SrTiO₃ (perovskite, 8 f.u. cell, 4 Ba in place of Sr), one quasi-random cell, (111) film at 0% biaxial strain, space group Cc, pseudocubic axes a ≤ b ≤ c by r2SCAN+rVV10 (remark: this method missed its lab check; for one orientation of the dopants; the cell is polar, so this may be a frozen ferroelectric's response; r2SCAN+rVV10 missed a lab check of how strain shifts anatase's soft mode; omits the quantum motion that keeps real SrTiO3 non-polar) -> soft phonon frequency for polarization along a 101 cm-1, wavenumber of the soft transverse optical phonon polarised along b 140 cm-1, soft-mode frequency along the c axis 140 cm-1, fraction of the a-axis ionic permittivity due to the soft mode 0.23, soft-mode fraction of the ionic dielectric constant along b 0.11, soft-mode fraction of the ionic dielectric constant along c 0.11